Simulation summary

## ZnSbF₅ in #9
DFT-r2SCAN results
electron DOS mass mde: 1.4 m₀
effective density of states in the conduction band at 300 K: 4e+19 cm^-3
spacing of the two lowest CBs: 0.92 eV
effective mass of holes: 3.0 m₀
density-of-states mass md* for holes: 4.1 m₀
VB effective density of states at 300 K: 2.1e+20 cm^-3

## Fr₃RbTe₂O₈ in #164
r2SCAN shifted to the HSE06 gap results
lowest photon energy with direct absorption coefficient α_dir ≥ 1 μm⁻¹: 5.13 eV
calculated absorption onset relative to the band gap: 0.42 eV
lowest photon energy with direct absorption coefficient α_dir ≥ 10 μm⁻¹: 5.50 eV
direct optical absorption coefficient α at λ = 589 nm: 0.00 per μm
maximum theoretical PV efficiency for a 0.5-micrometer-thick absorber (direct absorption only): 0.0 %

## MnPd₇P₂ in #139
DFT-r2SCAN results
shortest Pd–P distance: 2.36 Å
shortest Mn–Pd distance: 2.79 Å

## C₆H₁₄N₄O₆Zn in #2
r2SCAN+rVV10 results
shortest N–H distance: 1.01 Å
shortest C–H distance: 1.09 Å
shortest C–O distance: 1.24 Å
shortest Zn–O distance: 1.96 Å

## VMnRh₂ in #123
DFT-r2SCAN results
average volume per atom: 13.6 Å³/atom

## Y2TiPt3Ge4 in P-4m2
DFT-r2SCAN results
colour parameter L*: 76
a*: -2
CIELAB yellow-blue coordinate b*: 5
chroma C*: 6

## BaSc₂P₂ in #164
r2SCAN+rVV10 results
maximum ρλ over the transport axes: 49.3 ×10⁻¹⁶ Ω m²

## V₂WPd in #65
DFT-r2SCAN results
net magnetic moment μ: 0.00 μB/atom

## TiVMo₃ in #63
DFT-r2SCAN results
bulk elastic modulus: 218 GPa

## Ca₂MnRh₂ in #71
DFT-r2SCAN results
Ca 3d contribution to N(EF) in states per eV per Ca atom: 0.21
Mn 3d contribution to N(EF) in states per eV per Mn atom: 0.21
Rh 4d contribution to N(EF) in states per eV per Rh atom: 0.36

## Sr₂DyBiO₆ in #148
DFT-HSE06 results
remark: 4f levels left out
calculated minimum vertical gap between the valence and conduction bands: 4.03 eV
calculated band gap including spin-orbit coupling: 3.89 eV
calculated lowest direct bandgap including spin-orbit interaction: 4.05 eV

## SrRhPdGe₂ in #129
DFT-r2SCAN results
Sr 4d contribution to N(EF) in states per eV per Sr atom: 0.32
Rh 4d contribution to N(EF) in states per eV per Rh atom: 0.26
Pd 4d contribution to N(EF) in states per eV per Pd atom: 0.25
Ge 4s contribution to N(EF) in states per eV per Ge atom: 0.047
Ge 4p contribution to N(EF) in states per eV per Ge atom: 0.37

## Co₅MnSe₈ in #216
DFT-r2SCAN results
net magnetization: 0.091 T

## FeCoSn₂ in #10
DFT-r2SCAN results
elastic constant C11: 212 GPa
elastic constant C12: 48.7 GPa
elastic constant C13: 73.2 GPa
elastic constant C22: 212 GPa
elastic constant C23: 53.3 GPa
elastic constant C33: 187 GPa

## K4(O2)6Br in Im-3
DFT-r2SCAN results
K-site Vzz: 1.32 ×10²¹ V/m²
potassium electric field gradient (EFG) asymmetry parameter: 0.02
K quadrupolar coupling constant CQ (absolute value): 1.92 MHz
highest zero-field quadrupole resonance frequency of the K nuclei: 0.962 MHz
Br-site Vzz: -0.018 ×10²¹ V/m²
bromine electric field gradient (EFG) asymmetry parameter: 0.59

## Cs₄HfSe₄ in #121
r2SCAN with spin–orbit coupling results
spin-orbit split-off energy: 0.21 eV
spin splitting ΔEVB: 10 meV
CB spin splitting: 9 meV
linear spin-splitting coefficient of the conduction band: 0.17 eV Å